[transition-state theory on rev-vdW-DF2//r²SCAN+rVV10] bare (111) face of iridium, reaction SiC5H14N* → SiC4H12N* + CH* + H* at a full inhibitor layer of (dimethylamino)trimethylsilane (bound by SiMe3(NMe2) → SiC5H14N* + ½ H2; 1.9 per nm²), cell footprint 1.59 nm² (remark: r2SCAN+rVV10 missed its lab check on layers' densities and losses; other bonds change too; the products may lie far above their lowest places; with estimated vibrations): log10(k_rev/s⁻¹) at 250 °C = -1.1
[rev-vdW-DF2//r²SCAN+rVV10] bare (0001) face of ruthenium, reaction Mn(EtCp)2 → Mn(EtCp)* + EtCp* (Mn(EtCp)2 = bis(ethylcyclopentadienyl)manganese), cell footprint 1.01 nm² (remark: r2SCAN+rVV10 missed its lab check on barriers; crowded by its periodic images; from a constrained structure, not a true saddle; the adsorbed molecule has a nearly broken bond): surface reaction barrier starting from the adsorbed state = 0.56 eV
[r²SCAN+rVV10] bare (110) face of tungsten, HfCl4 adsorbed on a full inhibitor layer of (dimethylamino)dimethyl(3,3,3-trifluoropropyl)silane (bound by SiMe2(C2H4CF3)(NMe2) → SiC6H13NF3* + CH3*; 1.3 per nm²), less one molecule per cell,, cell footprint 1.48 nm² (remark: not checked against measurements): adsorption energy for molecular (undissociated) adsorption, negative if favourable = -2.97 eV
[optB88-vdW//r²SCAN+rVV10] wurtzite CoO(0001) with 5.7 bridging OH per nm² (a model of cobalt's native oxide), reaction [C4H9O3P]* + MoO2Cl2 → Cl* + [C4H9O3P]MoO2Cl* at a full inhibitor layer of butylphosphonic acid (bound by BuPO3H2 → PC4H10O3* + H*; 2.8 per nm²), less one molecule per cell,, 1.40 nm² cell (remark: not checked against measurements; other bonds change too; this method nearly closes the oxide's gap): reaction energy before product desorption, relative to the separated reactants = -1.69 eV
[HSE06-D3(BJ)//r²SCAN+rVV10] Si(110):H with one Si–H bond per top-layer atom, reaction Si-H* + Hf(MeCp)2Me(OMe) → Si-Hf(MeCp)2(OMe)* + CH4 (Hf(MeCp)2Me(OMe) = methoxo(methyl)bis(methylcyclopentadienyl)hafnium), cell footprint 1.25 nm² (remark: not checked against measurements): reaction energy before product desorption, relative to the separated reactants = -0.90 eV, reaction energy from the separated reactants to the separated products = -0.71 eV, reaction energy from the separated reactants to the separated products, with the surface annealed = -0.93 eV, product desorption energy = 0.19 eV
[transition-state theory on optB88-vdW//r²SCAN+rVV10 (no better than guessing on published processes)] clean molybdenum (110) versus OH-terminated amorphous Ta2O5 (4.7 OH/nm²), initial uptake of dicarbonyl(methylcyclopentadienyl)(nitrosyl)molybdenum with no inhibitor, precursor gas at 10 Pa (remark: r2SCAN+rVV10 missed its lab check on sticking probabilities; first steps on ideal surfaces, not a film's selectivity; one patch of a glass that a learned potential made; the limits are for a further step that takes 1 s or no time; the slab has a lower form; this approach missed its lab check on selectivity; uptake on Mo(110) may be too high; uptake on Ta2O5 may be too high): minimum log10 ratio of the uptake rate on Mo(110) to that on Ta2O5 at 150 °C = 0.0, upper limit of the common logarithm of the uptake rate on Mo(110) divided by that on Ta2O5, 150 °C = 2.0
[transition-state theory on optB88-vdW//r²SCAN+rVV10] bare (110) face of molybdenum, reaction Mo(CO)6 → Mo(CO)5* + CO* at a full inhibitor layer of butyltrihydroxysilane (bound by Si(nBu)(OH)3 → SiC4H11O3* + ½ H2; 5.2 per nm²), surface cell area 1.54 nm², p = 10 Pa (remark: not checked against measurements; an inhibitor lifts off the surface, over an unknown barrier; from a constrained structure, not a true saddle; includes a rearrangement of the surface; other bonds change too; the inhibitors move aside, over an unknown barrier; the reference layer relaxed to a lower form; with estimated vibrations): log10(k/s⁻¹) from the adsorbed state at 250 °C = -58.3
[transition-state theory on rev-vdW-DF2//r²SCAN+rVV10] ZnO(0001) (wurtzite, hydroxylated, bridging OH 5.6/nm²), tetrakis(dimethylamido)hafnium adsorbed on a full inhibitor layer of butanethiol (bound by BuSH + OH* → C4H9S* + H2O; 5.5 per nm²), surface cell area 1.44 nm², p = 10 Pa (remark: not checked against measurements; the polar slab has an unscreened field; with estimated vibrations): common logarithm of the fraction of sites occupied by the intact molecule at equilibrium at 250 °C, disregarding reactions = -11.5
[transition-state theory on optB88-vdW//r²SCAN+rVV10] bare noncrystalline HfO2, reaction C4H9S* → C4H8 + S* + H* at a full inhibitor layer of butanethiol (bound by BuSH → C4H9S* + H*; 0.8 per nm²), cell footprint 1.19 nm² (remark: r2SCAN+rVV10 missed its lab check on layers' densities and losses; one patch of a glass that a learned potential made): Arrhenius Ea,fwd at 250 °C = 2.18 eV, log10 k_fwd (k_fwd in s⁻¹) at 250 °C = -7.6, log10(k_rev/s⁻¹) at 250 °C = -2.1, Ea for desorption of the gaseous product (Arrhenius, 250 °C) = 0.52 eV, log10(k_des/s⁻¹) of the gaseous product at 250 °C = 11.4
[rev-vdW-DF2//r²SCAN+rVV10] amorphous MoO3 with 4.1 OH per nm² (a model of molybdenum's native oxide), H2 adsorbed on a full inhibitor layer of acetic acid (bound by AcOH + OH* → C2H3O2* + H2O; 4.1 per nm²), 1.46 nm² cell (remark: r2SCAN+rVV10 missed its lab check on layers' densities and losses; one patch of a glass that a learned potential made; the reference surface relaxed to a lower form): adsorption energy for molecular (undissociated) adsorption, negative if favourable = -0.07 eV
[transition-state theory on ωB97M-V//r²SCAN+rVV10] amorphous SiO2 with 4.1 OH per nm², reaction O-H* + AlHMe2 → O-AlHMe* + CH4 (AlHMe2 = hydridodimethylaluminium) at a full inhibitor layer of (dimethylamino)trimethylsilane (bound by SiMe3(NMe2) + H* → SiC3H9* + C2H7N; 2.8 per nm²), less one molecule per cell,, 1.45 nm² cell, gas at 10 Pa (remark: not checked against measurements; one patch of a glass that a learned potential made; the slab has a lower form; with estimated vibrations): log10 of the net turnover frequency in s⁻¹ at 150 °C, neglecting competing reactions = 1.4, log10 of the net turnover frequency in s⁻¹ at 250 °C, neglecting competing reactions = 0.9, log10 of the net turnover frequency in s⁻¹ at 350 °C, neglecting competing reactions = 0.5
[transition-state theory on optB88-vdW//r²SCAN+rVV10] β-Si3N4(0001) with 6.0 Cl and 6.0 NH per nm², reaction N-H* + HfCp(NMe2)3 → N-Hf(C5H5)(NMe2)2* + HNMe2 (HfCp(NMe2)3 = (cyclopentadienyl)tris(dimethylamido)hafnium), 1.50 nm² cell, gas at 10 Pa (remark: r2SCAN+rVV10 missed its lab check on sticking probabilities; a higher saddle may lie on the way; an unconfirmed saddle; an upper limit; the final products' energy is unknown; the product isn't quite the equation's; with estimated vibrations): log10 of the net turnover frequency in s⁻¹ at 150 °C, neglecting competing reactions = -37.9, log10 of the net turnover frequency in s⁻¹ at 250 °C, neglecting competing reactions = -31.9, log10 of the net turnover frequency in s⁻¹ at 350 °C, neglecting competing reactions = -27.8, log10 of the net turnover frequency in s⁻¹ at 450 °C, neglecting competing reactions = -24.8